Simulation summary

HSE06 run on La₂TeS₂ (Fddd) finished: energy of mixing ΔE_mix (reference states: La₂Te₃ and La₂S₃, both in space group Fddd) = -12.45 meV per atom